Ni$_2$AsSe$_2$ (space group P6$_3$/mmc), 2D form, 4L / r²SCAN / work function: 5.35 eV
Sc$_5$Se$_4$S (space group Immm), (010) surface, film 10.7 angstroms in thickness / r²SCAN / work function: 3.06 eV
BaIrPtGa2 (space group P4/nmm), (100) surface, 6.6 Å film / r2SCAN+SOC / work function: 3.52 eV
CrIr (space group Pmma), (100) surface, 8.3 Å film / HSE / work function: 5.02 eV